HSE06 predicts that a defect pair of a Nb-on-Hf substitution and an O vacancy defect in monoclinic HfO2 (charge -2, spin 1/2, on the O site with 4 Hf at a mean 2.20 Å, about C1 symmetry, nucleus: Hf with 6 O at 2.07 to 2.26 Å, 3.14 Å from the atom with the most spin) has a Voronoi spin population of the atom of 0.000 electrons, an atomic s spin population ρ_s (PAW sphere) of -0.001 electrons, an integrated p spin density inside the atomic PAW sphere of -0.001 electrons and a d-projected spin magnetization within the atom's PAW sphere of -0.001 electrons.